Computed values

With r2SCAN+rVV10, we obtain for the reaction SiH3Cl → SiH3* + Cl* (opening one of the surface's Si-Si bonds) on silicon (100) surface, 2×1 dimer reconstruction, with one chlorine atom on each dimer atom (1.18 nm² cell) a Si-Si distance at the transition state (a bond that the reaction forms) of 2.56 Å, a Cl-Si distance at the transition state (a bond that the reaction forms) of 2.38 Å, a Si-Cl distance at the transition state (a bond that the reaction breaks) of 2.40 Å, a Si-Si distance at the transition state (a bond that the reaction breaks) of 2.94 Å and a lower bound on the transition state's imaginary frequency of 183 cm-1.